Computed values

| Compound | System | Functional | Remark | Result |
|---|---|---|---|---|
| amorphous indium gallium zinc oxide (In:Ga:Zn = 1:4:1 in atomic ratio) with interstitial hydrogen | 174-atom supercell, sample 7, EF at the CBM, referenced to ½H2 | DD-PBE0 | a learned potential made the glass; not checked against measurements; includes a lasting rearrangement of the glass | formation energy of a hydroxyl with two nearby trapped electrons at the most stable site in charge state -1 -0.01 eV |
| a regular O atom (as a self-trapping site) near the interface of amorphous HfO2 on amorphous In3GaZn2O8 | 6.2 Å into the amorphous HfO2 from interface 2, at a site bonded to 2 Hf, Fermi level at the VBM of amorphous In3GaZn2O8 | HSE06 | one site in one model; not checked against measurements | formation energy from the neutral site as built, charge +2 -2.05 eV; formation energy from the neutral site as built, charge +1 -0.80 eV; formation energy from the neutral site as built, charge 0 0.00 eV |